Relaxed structures from a DFT study of the reaction Si-N + HBr → Si-Br + H-N of one molecule with one Si-N bond in amorphous SiBCN with 8% H (modelled as Si28B24N54C8H10)

They can include metastable forms, forms that only their symmetry keeps from distorting, and reference structures, such as a clean host or a free molecule. Many lattices were held, and may come from another functional. Learned potentials proposed many of the starting structures, and made any amorphous part.

A cell of the film with the gas or its products, at a minimum along the reaction's path (24 B, 1 Br, 8 C, 11 H, 54 N and 28 Si atoms), relaxed in r2SCAN+rVV10:
126
Lattice="10.8446 0.0363 -0.2325 0.0377 11.1321 0.0623 -0.2344 0.0622 10.9848" pbc="T T T"
N 6.277 0.43 0.075
N 4.603 4.1 0.117
H 8.725 0.945 0.221
N 8.07 6.839 0.181
H 1.17 5.559 0.261
B 2.258 7.442 0.283
N 4.115 1.258 0.379
Si 3.445 2.815 0.392
N 3.661 7.711 0.512
N 8.316 1.803 0.581
C 7.354 4.065 0.568
H 0.253 7.925 0.67
N 1.21 8.25 0.812
C 1.098 0.162 0.897
B 5.833 4.578 0.88
Br -0.005 3.651 1.009
B 6.28 9.018 1.312
Si 5.271 0.376 1.459
Si 7.316 6.691 1.698
Si 1.17 1.73 1.827
N 5.772 5.753 1.754
N 5.144 9.803 1.767
Si 1.251 9.691 1.906
N 2.667 2.61 1.984
B 8.119 4.267 2.02
Si 3.966 8.571 2.11
Si 7.766 1.647 2.212
N 7.021 8.276 2.303
N 8.611 0.26 2.638
N 8.265 5.614 2.58
N 6.114 1.187 2.671
H 2.752 5.132 2.813
N 2.704 9.467 2.779
N 8.358 3.144 2.928
H 8.071 10.61 2.992
N 0.032 9.709 3.103
Si 4.899 5.747 3.246
Si 10.16 0.142 3.269
N 0.321 1.526 3.31
N 3.555 4.714 3.282
N 4.383 7.397 3.36
Si 3.31 3.038 3.57
B 6.77 8.329 3.737
Si 7.692 5.758 4.177
B 2.874 10.01 4.193
Si 5.385 0.887 4.257
N 6.064 5.118 4.439
C 3.716 0.091 4.546
B 0.678 2.324 4.476
N 4.745 2.562 4.493
N 5.753 9.036 4.521
Si 8.79 3.31 4.628
N 7.453 7.392 4.553
B 4.671 8.103 4.626
N 2.081 2.608 4.747
Si 0.122 9.255 4.818
H 10.459 7 4.933
N 8.931 5.006 5.044
C 10.058 10.866 5.082
N 10.442 2.743 5.246
N 10.143 7.924 5.213
Si 5.81 3.653 5.327
C 1.876 9.106 5.273
N 6.782 11.108 5.306
N 7.331 2.816 5.376
H 7.029 7.42 5.48
B 6.13 9.851 5.642
Si 2.833 1.285 5.74
H 2.697 4.059 5.668
N 4.008 7.877 5.865
Si 8.453 10.838 5.875
B 2.56 7.878 6.006
H 7.379 2.175 6.155
N 2.956 4.885 6.22
B 9.149 7.961 6.232
N 1.446 0.36 6.327
Si 10.614 0.952 6.369
B 8.976 5.32 6.442
B 2.075 10.151 6.4
N 8.533 9.23 6.631
B 1.907 5.582 6.921
N 8.896 0.906 7.009
N 5.137 3.801 6.975
N 8.811 6.671 6.954
N 5.947 9.382 7.062
Si -0.13 3.505 7.197
B 3.954 4.629 7.226
N 2.169 7.001 7.195
N 9.156 4.119 7.275
Si 4.393 8.774 7.302
N 3.13 9.94 7.358
C 3.454 1.782 7.526
B 4.949 2.431 7.498
H 5.75 0.602 7.561
N 6.094 1.556 7.673
N 0.951 4.779 7.747
N 0.349 2.086 7.908
Si 7.475 9.293 7.929
B 3.244 6.774 8.208
Si 3.328 0.091 8.34
Si 7.744 1.286 8.261
B 8.237 6.639 8.272
B 8.407 4.029 8.504
Si 1.889 2.03 8.637
C 3.538 5.273 8.684
N 4.094 7.835 8.7
N 8.014 5.354 8.946
N 7.767 7.885 8.89
N 7.551 10.721 8.944
N 8.041 2.785 9.224
Si 1.918 4.732 9.235
N 1.939 0.419 9.346
N 4.672 10.938 9.382
B 4.459 5.065 9.946
N 2.086 3.169 9.974
H 0.572 6.557 9.975
Si 6.219 10.425 9.972
N 5.524 6.041 10.079
Si 4.768 7.618 10.271
B 7.374 7.923 10.274
B 4.765 0.733 10.406
Si 7.165 5.536 10.382
N 1.384 6.161 10.472
B 1.427 0.255 10.582
B 7.71 2.887 10.694
C 6.175 8.779 10.743

A cell of the film after the reaction (24 B, 1 Br, 8 C, 11 H, 54 N and 28 Si atoms), relaxed in r2SCAN+rVV10:
126
Lattice="10.8446 0.0363 -0.2325 0.0377 11.1321 0.0623 -0.2344 0.0622 10.9848" pbc="T T T"
N 6.292 0.444 0.104
B 2.359 7.85 0.054
N 4.537 4.027 0.191
N 8.013 6.751 0.202
H 8.833 0.931 0.259
Si 3.404 2.727 0.407
H 0.32 8.102 0.382
N 4.09 1.173 0.454
N 3.717 7.839 0.513
N 8.435 1.79 0.628
C 7.323 3.993 0.603
N 1.226 8.276 0.814
B 5.787 4.498 0.924
C 1.18 0.031 0.96
B 6.305 8.984 1.358
Si 5.304 0.354 1.508
Si 7.277 6.62 1.727
N 5.741 5.67 1.806
N 5.194 9.794 1.835
N 2.617 2.585 2.034
Si 1.237 9.561 1.976
Si 1.459 1.35 2.079
B 8.084 4.22 2.061
Si 4.002 8.552 2.145
Si 7.789 1.62 2.23
N 7.007 8.204 2.343
N 8.228 5.559 2.625
N 8.578 0.204 2.673
N 6.116 1.215 2.709
H 2.731 5.11 2.818
N 2.711 9.402 2.819
N 8.381 3.104 2.96
N 0.009 9.636 3.144
H 8.004 10.628 3.133
Si 10.125 0.056 3.304
N 0.327 1.441 3.34
N 3.504 4.697 3.34
Si 4.874 5.698 3.293
N 4.385 7.351 3.374
Si 3.273 3.039 3.656
B 6.746 8.27 3.776
Si 7.664 5.713 4.228
B 2.86 9.952 4.216
Si 5.373 0.878 4.29
C 3.681 0.071 4.535
B 0.642 2.27 4.517
N 6.029 5.078 4.507
N 4.698 2.541 4.587
N 7.433 7.347 4.603
N 5.722 8.982 4.553
Si 8.748 3.264 4.671
B 4.649 8.032 4.654
N 2.037 2.567 4.802
Si 0.111 9.183 4.862
H 10.506 6.942 5.043
N 8.903 4.952 5.087
C 10.033 10.789 5.112
N 10.391 2.663 5.259
N 10.13 7.86 5.258
C 1.872 9.05 5.283
N 6.755 11.058 5.324
N 7.282 2.786 5.427
Si 5.763 3.641 5.444
H 7.006 7.377 5.529
B 6.103 9.797 5.669
Si 2.815 1.232 5.777
H 2.816 4.062 5.779
N 3.983 7.771 5.878
Si 8.425 10.771 5.907
B 2.525 7.788 6.017
H 7.329 2.089 6.157
N 3.028 4.901 6.319
B 9.137 7.898 6.276
N 1.437 0.283 6.363
Si 10.588 0.861 6.396
B 2.079 10.076 6.418
B 8.965 5.262 6.487
N 8.516 9.171 6.669
B 1.902 5.557 6.94
N 8.864 0.849 7.02
Si 10.682 3.44 6.96
N 8.798 6.611 6.999
N 5.096 3.777 7.128
N 5.929 9.324 7.081
N 1.996 6.984 7.152
N 9.141 4.058 7.317
Si 4.398 8.635 7.312
B 3.92 4.644 7.405
N 3.139 9.837 7.367
H 5.742 0.55 7.549
C 3.439 1.678 7.556
B 4.919 2.379 7.576
N 6.073 1.504 7.699
N 0.956 4.619 7.664
N 0.311 1.977 7.929
Si 7.449 9.234 7.96
Si 7.726 1.235 8.285
B 8.188 6.572 8.301
Si 3.398 11.108 8.418
B 8.362 3.972 8.525
B 2.884 6.878 8.528
Si 1.856 1.843 8.64
N 4.125 7.77 8.714
C 3.313 5.278 8.878
N 7.905 5.284 8.943
N 7.739 7.826 8.922
N 7.549 10.675 8.965
H 1.762 8.512 9.084
Si 1.725 4.464 9.245
N 8.026 2.721 9.256
N 1.928 0.224 9.363
N 4.678 10.886 9.444
H 0.884 7.207 9.458
N 1.825 7.599 9.562
N 2.07 2.92 9.986
Si 6.243 10.405 10.023
B 4.31 5.06 10.069
N 5.435 5.985 10.159
Si 4.792 7.625 10.272
B 7.373 7.868 10.313
Si 7.079 5.465 10.397
B 4.751 0.688 10.459
B 1.515 0.137 10.64
B 7.731 2.836 10.73
Br 0.243 5.203 10.816
C 6.214 8.764 10.789

A cell of the film with the gas or its products, at a minimum along the reaction's path (24 B, 1 Br, 8 C, 11 H, 54 N and 28 Si atoms), relaxed in r2SCAN+rVV10:
126
Lattice="10.8446 0.0363 -0.2325 0.0377 11.1321 0.0623 -0.2344 0.0622 10.9848" pbc="T T T"
N 6.252 0.448 0.01
N 4.581 4.083 0.032
H 8.764 0.985 0.111
N 8.01 6.859 0.112
B 2.177 7.192 0.216
Si 3.398 2.838 0.285
N 4.084 1.286 0.358
N 3.6 7.664 0.436
N 8.363 1.841 0.483
C 7.337 4.075 0.489
H 0.182 7.606 0.711
B 5.807 4.569 0.795
N 1.12 7.992 0.817
C 1.556 11.014 1.097
B 6.203 9.024 1.235
Si 5.259 0.353 1.393
Si 7.258 6.705 1.626
N 5.732 5.736 1.672
N 5.047 9.795 1.694
B 8.091 4.29 1.945
Si 1.198 9.377 1.863
N 2.64 2.621 1.986
H 1.8 3.297 2.049
Si 3.925 8.469 2.014
Si 7.795 1.665 2.106
N 6.952 8.296 2.229
Si 1.977 0.965 2.429
N 8.647 0.276 2.507
N 8.193 5.631 2.514
N 6.123 1.183 2.581
Br 0.438 4.831 2.643
N 8.361 3.157 2.835
N 2.616 9.166 2.812
H 8.121 10.595 2.807
H 2.675 5.198 2.995
N -0.023 9.624 3.045
Si 10.179 0.102 3.173
Si 4.915 5.729 3.185
N 0.498 1.37 3.298
N 3.56 4.75 3.278
N 4.428 7.362 3.297
Si 3.344 3.135 3.644
B 6.673 8.34 3.663
C 3.412 0.196 4.143
Si 5.374 0.899 4.133
Si 7.667 5.778 4.115
B 2.723 9.863 4.094
B 0.66 2.356 4.365
N 6.063 5.097 4.385
N 4.751 2.537 4.46
Si 8.79 3.336 4.534
N 7.363 7.41 4.482
N 5.655 9.058 4.464
B 4.612 8.079 4.564
N 2.056 2.675 4.714
H 10.37 6.969 4.843
Si 0.03 9.218 4.768
N 8.905 5.026 4.973
C 9.981 10.852 4.99
N 10.062 7.891 5.147
N 10.405 2.702 5.162
N 6.659 11.125 5.237
N 7.335 2.815 5.294
Si 5.823 3.655 5.302
C 1.788 9.095 5.257
H 6.946 7.426 5.413
H 2.612 4.086 5.64
B 6.059 9.844 5.589
Si 2.708 1.327 5.69
N 3.929 7.873 5.795
Si 8.382 10.836 5.789
B 2.478 7.853 5.968
H 7.442 2.159 6.054
N 2.891 4.902 6.189
B 9.072 7.95 6.162
N 1.364 0.37 6.26
Si 10.522 0.988 6.259
B 2.004 10.17 6.347
B 8.93 5.328 6.37
N 8.455 9.233 6.546
N 8.807 0.915 6.908
Si 10.68 3.56 6.928
N 5.084 3.81 6.914
B 1.832 5.58 6.901
N 8.729 6.674 6.882
N 5.887 9.373 6.999
N 9.107 4.124 7.195
B 3.89 4.644 7.185
N 2.096 7.006 7.151
Si 4.33 8.767 7.235
N 3.129 10.005 7.234
B 4.883 2.445 7.43
H 5.681 0.613 7.504
C 3.377 1.795 7.455
N 6.024 1.567 7.601
N 0.896 4.775 7.723
N 0.264 2.073 7.856
Si 7.419 9.295 7.862
Si 7.676 1.299 8.178
B 8.181 6.648 8.206
B 3.163 6.777 8.167
Si 3.275 0.118 8.284
B 8.354 4.043 8.419
Si 1.781 2.033 8.631
C 3.476 5.274 8.634
N 4.017 7.853 8.636
N 7.709 7.895 8.822
N 7.965 5.362 8.875
N 7.491 10.734 8.864
N 7.992 2.796 9.133
Si 1.84 4.818 9.285
N 4.622 10.985 9.331
N 1.92 0.431 9.355
B 4.413 5.075 9.872
Si 6.166 10.438 9.9
N 1.985 3.178 9.956
N 5.476 6.05 10.003
Si 4.687 7.619 10.21
B 7.312 7.939 10.205
Si 7.117 5.554 10.308
B 4.728 0.767 10.359
N 1.466 6.02 10.494
B 7.703 2.913 10.605
B 1.656 0.174 10.672
C 6.107 8.793 10.668
H 0.541 5.826 10.891

A cell of the film after the reaction (24 B, 1 Br, 8 C, 11 H, 54 N and 28 Si atoms), relaxed in r2SCAN+rVV10:
126
Lattice="10.8446 0.0363 -0.2325 0.0377 11.1321 0.0623 -0.2344 0.0622 10.9848" pbc="T T T"
B 2.282 7.535 0.049
N 6.301 0.425 0.061
H 8.799 0.971 0.182
N 4.546 4.061 0.161
N 7.993 6.8 0.152
N 4.128 1.228 0.389
Si 3.458 2.773 0.5
N 3.659 7.734 0.499
H 0.245 7.771 0.482
N 8.4 1.828 0.554
C 7.322 4.039 0.551
N 1.165 8.11 0.76
B 5.799 4.543 0.878
C 1.55 11.069 1.145
B 6.242 9.001 1.3
Si 5.301 0.342 1.444
Si 7.273 6.669 1.681
N 5.746 5.709 1.759
N 5.102 9.79 1.771
Si 1.214 9.428 1.906
B 8.097 4.261 2.001
N 2.764 2.542 2.101
Si 3.96 8.49 2.096
Si 7.805 1.649 2.168
N 6.97 8.258 2.295
Si 1.984 1.025 2.473
N 8.642 0.255 2.58
N 6.128 1.198 2.644
N 8.236 5.604 2.565
N 2.631 9.189 2.847
N 8.395 3.138 2.898
H 2.708 5.209 2.916
H 8.109 10.595 2.923
N -0.011 9.618 3.092
Si 10.182 0.087 3.233
Si 4.903 5.716 3.258
N 0.49 1.371 3.361
N 3.514 4.763 3.351
N 4.422 7.351 3.358
Si 3.305 3.116 3.657
B 6.676 8.303 3.729
C 3.439 0.176 4.237
Si 5.359 0.903 4.197
Si 7.672 5.743 4.167
B 2.738 9.869 4.152
N 6.056 5.072 4.445
B 0.667 2.288 4.47
N 4.715 2.538 4.545
N 7.369 7.371 4.543
N 5.656 9.015 4.537
Si 8.771 3.297 4.615
B 4.608 8.04 4.643
N 2.04 2.673 4.79
Si 0.051 9.207 4.823
N 8.918 4.991 5.025
H 10.446 6.963 4.987
C 9.993 10.832 5.05
N 10.398 2.681 5.23
N 10.073 7.882 5.203
C 1.809 9.09 5.296
N 6.662 11.093 5.3
N 7.306 2.796 5.357
Si 5.789 3.646 5.389
H 6.947 7.38 5.472
Si 2.739 1.32 5.741
H 2.667 4.153 5.707
B 6.054 9.811 5.658
Si 8.386 10.811 5.846
N 3.923 7.8 5.866
B 2.469 7.827 6.036
H 7.388 2.121 6.103
B 9.079 7.928 6.216
N 1.389 0.36 6.339
Si 10.535 0.954 6.328
N 2.92 4.94 6.302
B 8.932 5.298 6.428
B 2.032 10.15 6.399
N 8.457 9.207 6.597
N 8.736 6.645 6.935
N 8.826 0.89 6.967
Si 10.673 3.549 6.985
N 5.076 3.803 7.018
B 1.832 5.632 6.958
N 5.881 9.323 7.063
N 1.946 7.06 7.186
N 9.09 4.092 7.255
B 3.867 4.633 7.337
Si 4.33 8.67 7.31
N 3.155 9.959 7.279
H 5.699 0.591 7.53
C 3.41 1.757 7.529
B 4.906 2.431 7.51
N 6.044 1.543 7.65
N 0.847 4.803 7.73
N 0.286 2.069 7.924
Si 7.416 9.26 7.909
Si 7.69 1.269 8.235
B 8.142 6.605 8.243
Si 3.36 11.183 8.402
B 8.317 4.011 8.466
B 2.845 6.846 8.53
Si 1.838 1.955 8.613
N 3.983 7.838 8.732
C 3.367 5.178 8.777
N 7.862 5.321 8.881
N 7.708 7.859 8.871
N 7.52 10.7 8.907
N 7.986 2.76 9.195
N 1.949 0.37 9.393
Si 1.613 4.902 9.351
H 0.88 7.251 9.351
N 4.673 10.944 9.379
N 1.751 6.857 9.725
B 4.332 5.042 9.98
Si 6.213 10.407 9.959
N 1.947 3.06 10.088
N 5.423 6.009 10.088
Si 4.723 7.62 10.249
Si 7.067 5.51 10.346
B 7.328 7.9 10.258
B 4.777 0.732 10.399
H 1.051 2.835 10.557
B 1.69 0.159 10.721
B 7.707 2.882 10.668
C 6.149 8.773 10.732
Br -0.165 4.889 10.945

A cell of the film after the reaction (24 B, 1 Br, 8 C, 11 H, 54 N and 28 Si atoms), relaxed in r2SCAN+rVV10:
126
Lattice="11.104 -0.0794 -0.009 -0.0814 11.1302 0.3757 -0.0096 0.3697 10.8631" pbc="T T T"
Si 5.93 3.831 0.326
N 5.618 5.485 0.321
C 2.467 7.542 0.463
N 9.068 8.927 0.568
N 3.86 10.148 0.551
B 8.108 7.803 0.735
N 10.797 3.34 0.76
N 2.297 4.778 0.841
B 2.186 6.158 1.246
N 10.918 10.318 1.177
H 5.485 5.828 1.28
Si 5.721 8.325 1.278
B 9.449 10.126 1.306
C 2.137 1.756 1.432
Si 3.937 2.27 1.436
Si 1.318 3.428 1.45
B 4.813 10.8 1.466
Si 2.922 9.004 1.597
Si 10.663 6.439 1.751
N 7.14 7.483 1.818
N 4.595 0.787 1.907
N 6.056 3.305 1.933
B 9.927 3.618 1.905
C 5.993 9.983 1.956
N 9.498 4.985 2.129
N 8.846 11.117 2.186
N 1.229 6.344 2.352
B 0.457 9.932 2.368
C 4.285 8.181 2.505
N 1.902 10.015 2.617
Si 2.067 0.529 2.845
N 3.871 3.36 2.83
B 5.033 4.193 2.752
N 9.891 7.442 2.815
Si 7.341 10.694 2.912
B 6.925 2.76 2.968
N 9.871 2.612 3.075
B 5.013 9.401 3.131
B 8.411 5.025 3.182
N 5.24 5.458 3.182
B 0.123 2.269 3.305
N 1.101 3.369 3.322
N 0.432 0.932 3.444
B 9.566 8.72 3.376
N 10.643 9.619 3.498
Si 4.886 0.646 3.632
C 6.738 1.188 3.599
N 7.774 3.773 3.58
Si 7.292 7.422 3.606
Si 4.419 6.793 3.73
Si 9.927 11.167 3.662
B 1.466 6.497 3.762
B 9.8 6.503 3.913
C 8.134 9.018 3.92
Si 2.761 2.908 4.022
N 3.169 1.184 4.104
N 8.392 6.125 4.151
N 4.858 10.067 4.427
N 2.786 6.518 4.508
Si 9.07 3.074 4.557
C 0.116 6.202 4.558
N 5.836 7.527 4.573
B 7.802 1.083 4.749
Si 0.6 4.384 4.893
H 5.942 4.066 5.003
N 8.825 11.203 5.009
B 8.088 9.921 5.146
N 2.27 3.876 5.367
N 10.253 3.715 5.637
Si 5.616 8.921 5.551
N 8.103 2.151 5.658
N 5.925 3.576 5.906
Si 2.785 5.432 5.902
H 0.944 8.903 5.927
N 7.064 9.706 6.131
B 7.295 3.165 6.313
Si 0.042 6.741 6.331
N 4.284 5.36 6.697
H 8.83 6.511 6.684
N 0.405 8.472 6.691
H 10.643 8.949 6.672
B 5.049 4.081 6.895
N 1.257 5.656 6.855
N 4.759 8.264 6.868
H 7.026 10.239 6.997
N 9.699 6.141 7.076
Si 9.66 4.398 7.197
Br 1.133 11.241 7.201
N 7.981 3.951 7.365
H 4.163 8.89 7.415
Si 4.858 6.71 7.647
H 4.537 1.041 7.876
B 1.025 4.925 8.136
N 5.34 3.537 8.232
N 10.881 4.126 8.455
N 6.313 6.19 8.48
Si 1.214 9.241 8.526
Si 6.787 4.472 8.55
N 4.283 1.272 8.838
B 2.396 6.614 8.847
N 2.182 5.19 8.937
N 3.727 7.058 8.877
N 1.261 7.537 9.044
N 2.912 9.669 9.07
B 4.663 2.625 9.192
H 8.543 7.504 9.624
N 10.988 9.656 9.629
H 9.372 1.448 9.696
N 10.389 1.524 9.71
Si 11.03 3.126 9.916
Si 3.201 11.134 9.935
N 1.801 0.648 10.037
Si 3.739 8.37 9.983
N 1.62 3.066 10.113
N 7.275 3.964 10.119
Si 6.331 6.922 10.085
Si 2.804 4.316 10.236
N 7.971 7.307 10.444
N 5.423 8.395 10.434
Si 0.127 11.281 10.42
H 8.091 4.455 10.498
B 1.123 7.684 10.489
C 4.367 3.332 10.597
B 10.286 8.817 10.67
B 1.895 1.838 10.831
N 10.88 7.55 11.067

A cell of the film after the reaction (24 B, 1 Br, 8 C, 11 H, 54 N and 28 Si atoms), relaxed in r2SCAN+rVV10:
126
Lattice="11.104 -0.0794 -0.009 -0.0814 11.1302 0.3757 -0.0096 0.3697 10.8631" pbc="T T T"
N 10.759 7.178 0.322
Si 5.836 3.333 0.422
Br 5.205 5.513 0.362
C 2.369 7.517 0.497
N 3.748 10.151 0.533
B 8.021 8.177 0.683
N 9.134 9.118 0.749
N 10.624 3.269 0.833
N 2.137 4.753 0.85
Si 5.663 8.316 1.183
B 2.075 6.125 1.306
N 10.956 10.481 1.253
B 9.491 10.322 1.421
B 4.743 10.788 1.444
C 1.966 1.642 1.472
Si 3.701 2.143 1.467
Si 1.179 3.353 1.464
Si 2.857 8.985 1.623
N 7.155 7.518 1.69
N 8.899 0.143 1.905
N 4.54 0.759 1.919
Si 10.575 6.442 1.873
C 5.955 9.989 1.897
B 9.842 3.594 2.034
N 6.107 3.287 2.054
N 9.437 4.976 2.25
N 1.147 6.344 2.433
B 0.426 9.978 2.429
C 4.266 8.15 2.459
N 1.866 9.972 2.714
N 3.802 3.325 2.771
B 4.997 4.134 2.792
N 9.828 7.484 2.903
Si 7.297 10.724 2.914
Si 1.979 0.494 2.961
B 6.922 2.747 3.117
B 4.992 9.381 3.085
N 9.832 2.607 3.229
N 1.069 3.369 3.286
B 8.364 5.036 3.319
N 5.185 5.363 3.324
Si 9.952 0.117 3.404
B 0.108 2.305 3.446
B 9.499 8.789 3.378
N 10.567 9.691 3.522
Si 4.837 0.643 3.644
Si 7.265 7.465 3.557
N 0.397 0.95 3.654
C 6.691 1.178 3.696
N 7.735 3.785 3.746
Si 4.392 6.76 3.723
B 1.4 6.542 3.838
C 8.049 9.093 3.874
Si 2.674 2.942 3.992
B 9.741 6.595 4.042
N 3.128 1.197 4.133
N 8.329 6.185 4.224
N 4.812 10.059 4.377
N 2.752 6.531 4.527
N 5.799 7.549 4.516
Si 9.029 3.085 4.703
C 0.059 6.349 4.698
B 7.749 1.071 4.867
H 5.851 3.848 5.132
N 8.768 11.191 5.124
B 8.021 9.916 5.167
Si 0.539 4.571 5.253
N 2.224 3.873 5.376
Si 5.544 8.922 5.506
N 8.061 2.141 5.786
N 10.166 3.789 5.777
Si 2.799 5.41 5.872
N 5.869 3.479 6.088
N 6.995 9.657 6.136
H 0.66 9.178 6.2
B 7.25 3.142 6.487
Si 0.046 6.91 6.512
N 4.259 5.365 6.683
N 1.131 5.52 6.83
N 4.615 8.306 6.786
H 8.817 6.655 6.883
B 5.028 4.119 7.033
N 0.598 8.518 6.977
H 6.938 10.195 6.998
N 9.682 6.22 7.216
H 3.893 8.887 7.214
Si 9.568 4.473 7.313
N 7.93 3.954 7.528
Si 4.747 6.769 7.57
H 4.537 1.017 7.829
B 0.97 4.819 8.165
N 6.235 6.334 8.277
N 5.249 3.688 8.412
N 10.803 4.117 8.538
Si 1.062 8.94 8.621
N 4.223 1.249 8.773
Si 6.846 4.563 8.801
N 3.576 7.077 8.787
N 2.186 5.056 8.893
B 2.323 6.493 8.889
N 2.693 9.651 9.026
B 4.591 2.603 9.193
N 1.121 7.299 9.196
H 8.688 6.201 9.337
H 9.291 1.374 9.512
H 7.985 9.102 9.543
N 10.29 1.482 9.683
Si 6.574 7.175 9.735
N 10.944 9.619 9.695
N 7.91 5.757 9.842
N 1.722 0.688 9.923
Si 3.602 8.356 9.932
Si 3.106 11.114 9.89
Si 10.881 3.097 9.986
N 7.814 8.294 10.134
N 1.459 3.059 10.231
N 7.057 3.372 10.191
Si 2.693 4.252 10.286
N 5.291 8.408 10.331
Si 0.071 11.269 10.444
H 7.968 3.427 10.649
B 0.995 7.568 10.612
C 4.179 3.151 10.665
B 1.785 1.79 10.844
H 8.276 5.486 10.758
B 10.22 8.847 10.782

A cell of the film with the gas or its products, at a minimum along the reaction's path (24 B, 1 Br, 8 C, 11 H, 54 N and 28 Si atoms), relaxed in r2SCAN+rVV10:
126
Lattice="10.8707 -0.2289 -0.0519 -0.2231 10.5665 0.1916 -0.0563 0.1841 11.2328" pbc="T T T"
H 9.034 4.179 0.136
H 7.07 0.076 0.206
N 10.756 -0.018 0.312
Si 5.038 6.996 0.501
N 2.191 0.874 0.639
N 3.065 4.561 0.591
H 2.061 4.418 0.674
Si 8.61 2.083 0.892
N 9.381 3.619 0.915
B 0.828 1.131 0.991
N 6.723 7.292 0.997
N 8.695 8.853 1.071
B 9.351 10.168 1.209
Si 5.877 3.031 1.637
N 3.93 6.809 1.724
N 4.182 10.117 1.727
N 9.048 0.661 1.808
N 7.058 1.882 1.751
Si 3.264 0.814 2.018
N 0.616 2.061 2.059
Si 3.892 5.11 2.08
B 9.368 4.233 2.224
Si 7.121 5.923 2.256
Si 7.58 8.396 2.349
C 5.776 4.616 2.531
N 4.359 2.141 2.64
N 8.708 5.431 2.58
Si 7.67 0.748 2.849
N 6.755 9.749 2.924
B 0.489 3.101 3.059
B 0.657 1.055 3.161
N 10.061 3.484 3.244
Si 3.231 7.153 3.236
Si 5.056 9.65 3.176
H 0.924 7.508 3.317
N 2.795 5.386 3.399
C 2.074 0.463 3.46
N 1.794 8.005 3.516
C 7.374 7.157 3.655
N 4.543 8.167 3.844
N 10.495 0.862 4.104
B 8.529 6.051 4.132
N 5.241 0.173 4.282
N 7.92 1.706 4.283
B 2.346 1.843 4.344
Si 4.764 1.778 4.286
Si 9.512 2.323 4.349
C 1.495 3.125 4.311
B 2.482 4.368 4.47
Si 6.216 4.477 4.487
Si 1.603 9.376 4.518
Si 5.84 7.382 4.653
N 5.22 5.818 4.926
N 9.765 6.578 4.889
N 7.833 4.94 4.988
H 10.413 5.796 5.024
N -0.029 9.444 5.143
B 0.128 0.287 5.273
N 3.396 1.764 5.341
C 5.774 2.864 5.347
H 5.093 10.246 5.368
B 7.096 1.985 5.487
B 0.668 2.521 5.694
N 3.261 4.484 5.654
B 4.025 5.739 5.701
N 10.181 2.793 5.874
Si 10.189 7.881 5.947
N 2.545 9.36 5.954
Si 2.858 0.434 6.315
N 6.084 8.081 6.26
C 0.995 1.08 6.379
Si 4.284 3.421 6.529
B 7.96 5.117 6.453
B 7.491 7.709 6.568
N 7.731 1.436 6.675
N 8.652 8.568 6.694
C 3.689 6.762 6.779
N 0.689 7.569 7.015
Si 9.107 2.512 7.146
N 7.651 6.383 7.15
B 5.029 7.509 7.076
Si 2.408 8.035 7.087
N 8.135 3.942 7.329
N 4.044 0.248 7.519
N 5.215 4.651 7.468
H 0.526 6.674 7.482
B 7.225 1.149 7.992
N 3.549 2.758 8.005
Si 0.351 0.695 8.098
B 4.284 5.715 8.076
Si 6.621 3.992 8.187
Si 8.578 9.25 8.315
Si 4.6 1.494 8.532
N 9.974 1.685 8.469
N 5.206 7.124 8.538
N 8.023 0.136 8.683
Si 6.984 6.702 8.738
N 3.033 8.634 8.653
N 10.188 9.567 8.689
C 6.33 2.195 8.814
H -0.04 9.009 8.798
B 2.885 3.673 8.934
B 2.964 10.146 8.864
N 1.788 0.289 8.974
N 3.354 5.058 9.197
B 8.883 1.167 9.332
B 4.189 8.053 9.275
N 7.018 5.18 9.44
N 7.775 8.084 9.459
N 1.962 2.933 9.779
N 3.97 0.39 9.894
Si 2.361 1.256 10.201
B 7.048 2.563 10.218
N 8.301 1.914 10.454
H 1.437 3.446 10.481
B 6.247 4.867 10.595
B 3.704 5.184 10.596
N 4.471 8.383 10.658
H 5.336 1.705 11.049
N 5.066 5.66 10.998
Si 7.43 8.681 11.067
Br 4.283 2.716 11.199
N 6.611 3.641 11.192
N 6.327 10.025 11.211
H 0.028 10.267 11.175
Si 4.622 9.975 11.298
